Simulation summary

Task: estimate the r2SCAN+rVV10 result for a lone Cr ad-atom directly on GaN(10-10), with no layer in between (remark: this method missed its lab check on metal adatoms; a lower site may have been missed; one such structure, met by chance).
Answer: free-atom-referenced adsorption energy once the atom has entered or restructured the surface -2.850 eV